Computed values

the F dopant at the O site of amorphous Ga-Zn-O with cation ratio Ga:Zn = 2:1 (at an O site originally bonded to Ga at 1.83 Å, Ga at 1.84 Å, Zn at 2.02 Å) was studied in r²SCAN (remark: a learned potential made the glass; not checked against measurements; one site in one model), where its Fermi level, counted upwards from the conduction band minimum, at which the ion takes two electrons and parts into a neutral O vacancy and a distant ion (charge +1) equals 0.41 eV. a single Cl-for-O substitution in amorphous-phase InGaZnO4 (at an O site originally bonded to Ga at 1.82 Å, Zn at 2.01 Å, In at 2.11 Å) was studied in r²SCAN (remark: a learned potential made the glass; not checked against measurements; one site in one model), where its Fermi level, counted upwards from the conduction band minimum, at which the ion takes two electrons and parts into a neutral O vacancy and a distant ion (charge +1) equals 0.58 eV. Within HSE06 (relaxed in HSE06), the Cl dopant at the O site of amorphous Ga-Zn-O with cation ratio Ga:Zn = 1:2 (at an O site originally bonded to Ga at 1.92 Å, Zn at 1.96 Å, Zn at 1.99 Å, Zn at 2.09 Å) (remark: a learned potential made the glass; not checked against measurements; one site in one model; includes a lasting rearrangement of the glass) is found to have a Fermi level, counted upwards from the conduction band minimum, at which the ion takes two electrons and parts into a neutral O vacancy and a distant ion (charge +1) of 0.07 eV. the F dopant at the O site of amorphous In-Zn-O with cation ratio In:Zn = 2:1 (mean over 3 sites with 4 In around the replaced O) was studied in HSE06 (remark: a learned potential made the glass; not checked against measurements; the sites that gave a value needn't be typical; some of the neutral vacancies are shallow in r2SCAN, and may ionise in a larger cell), where its Fermi level, counted upwards from the conduction band minimum, at which the ion takes two electrons and parts into a neutral O vacancy and a distant ion (charge +1) equals 0.76 eV. Within HISS, a single F-for-O substitution in an amorphous oxide with cation composition In:Ga:Zn = 3:2:1 (at an O site originally bonded to Ga at 1.97 Å, In at 2.12 Å, In at 2.19 Å, In at 2.22 Å) (remark: a learned potential made the glass; not checked against measurements; one site in one model) is found to have a Fermi level, counted upwards from the conduction band minimum, at which the ion takes two electrons and parts into a neutral O vacancy and a distant ion (charge +1) of 0.51 eV.